monoclinic HfO2 in P21/c, La_{Hf}-Li_{i} complex; PBE0 (remark: the host may rearrange around La_Hf(+1)); complex binding energy (La_{Hf} (q = +1) + Li_{i} (q = +1) ⇌ (La_{Hf}–Li_{i}) (q = +2), isolated defects minus complex) 0.06 eV